First-principles data

Compound; Symmetry; Case; Theory; Result
C2 La2 Zn1; I4/mmm; -; AM05; calculated electronic band gap 0.0 eV
Br6 Sb1 Sn1 Tl1; P312; (0001) in-plane biaxial strain of -3.6%, no out-of-plane cell relaxation; HSE06; "average nearest-neighbour interatomic distance 2.863 Å; minimum distance from Sb to its nearest neighbors 2.794 Å; first-shell Sb bond distance (max.) 2.794 Å"
Ba4Co4SiGe3; I4mm; +0.5% biaxial strain in the (001) plane; N12; volume per atom 26 Å³/atom
Nb1 Ti3; Pmmn; -; r²SCAN; volume per atom 17 Å³/atom